First-principles data

Formula; Space group; System; Functional; Result; experiment
CaMg30NiO32; P4/mmm; -; r2SCAN+U; "avg. Bader vol. (Ca) 9.8 Å3; avg. Bader vol. (Mg) 4.5 Å3; avg. Bader vol. (Ni) 8.7 Å3; avg. Bader vol. (O) 14.1 Å3"; -
potassium strontium neptunium oxide (K4SrNp3O12); Im-3m; -; r2SCAN shifted to the HSE06 gap; "lowest photon energy with direct absorption coefficient α_dir ≥ 10 μm⁻¹ 4.51 eV; direct absorption coefficient at 589 nm 0.00 per μm; ideal solar cell efficiency for a 0.5 μm thick absorber with direct absorption only 0.0 %"; -
La4RhSb; C2/c; -; r²SCAN; density of states at the Fermi level with spin-orbit coupling 0.72 per eV per atom; -
Y3SiS2; P-3m1; -; r²SCAN; "reflectance at 450 nm 30 %; reflectance at 550 nm 34 %; reflectance at 633 nm 38 %; reflectance at 650 nm 38 %"; -
barium lanthanum manganese selenide (BaLaMn2Se5); P4/mmm; -; r2SCAN+rVV10; "Mn–Se nearest-neighbor distance 2.46 Å; La–Se nearest-neighbor distance 3.11 Å; Ba–Se nearest-neighbor distance 3.50 Å"; -
Y5Al3; I4/mcm; -; r²SCAN; "yttrium 4d occupation number per atom 1.9; normalized first moment of the occupied Y 4d projected density of states about EF -1.38 eV; aluminum 3p occupation number per atom 2.6; normalized first moment of the occupied Al 3p projected density of states about EF -1.52 eV"; -
intermetallic CrRu5Ga4; P4/mmm; -; r²SCAN; volume 13 Å³ per atom; -
cesium silver plutonium sulfide (CsAgPuS3); Cmcm; -; r2SCAN+rVV10; "cesium 5p occupation number per atom 6.0; occupied Cs 5p band center relative to the valence band maximum -8.13 eV; silver 4d occupation number per atom 9.7; occupied Ag 4d band center relative to the valence band maximum -3.98 eV; plutonium 6d occupation number per atom 2.4; plutonium 5f occupation number per atom 5.1"; -
intermetallic CaCu10Ag; Pmmm; -; r²SCAN; "energy width ΔE of the hyperbolic window 0.00 eV; ⟨ε2^inter⟩ (800–2500 nm) 31"; -
vanadium telluride (VTe2); R3m; -; r2SCAN+rVV10; "average Bader charge of V 1.12 e; average Bader charge of Te -0.56 e"; -
cerium dysprosium sulfide (CeDyS3); Pnma; -; r²SCAN; "cerium 5d occupation number per atom 1.8; cerium 4f occupation number per atom 1.2; occupied Ce 4f band center relative to the valence band maximum -0.36 eV; dysprosium 5d occupation number per atom 1.8; sulfur 3p occupation number per atom 4.7; occupied S 3p band center relative to the valence band maximum -3.13 eV"; -
KGe2VCl8; P-1; -; r2SCAN+U+rVV10; formation energy per atom -1.3 eV/atom; -
Ba2SiAsP; Pmmn; -; r2SCAN+rVV10; "plasma frequency 2.90 eV; RMS Fermi velocity 6.63 ×10⁵ m/s; bulk resistivity × electron mean free path 42.5 ×10⁻¹⁶ Ω m²; minimum unscreened plasma frequency 0.65 eV; largest principal value of ωp 4.63 eV; ρλ along the most favorable axis 18.1 ×10⁻¹⁶ Ω m²"; -
calcium fluoride (CaF2); P4_2/mnm; -; r²SCAN; "energy above the hull (EAH) 83 meV per atom; cohesive energy Ec 5.44 eV/atom; density 2.73 g cm⁻³"; "CaF2 (Fm-3m): cohesive energy 372.6 kcal/mol; CaF2 (phase not stated): density 3.21 g/cm³ (single crystal, 4 K)"
intermetallic La9Mg5Ni4; P4/mmm; -; r²SCAN; "La–Ni nearest-neighbor distance 2.81 Å; nearest-neighbour Mg–Mg distance 3.21 Å; La–Mg nearest-neighbor distance 3.46 Å"; -
Y4SbTe3; Pm-3m; 121Sb Mössbauer resonance; r2SCAN+rVV10; "Sb IS vs. InSb 1.75 mm/s; e²qQ for Sb 0.00 mm/s"; -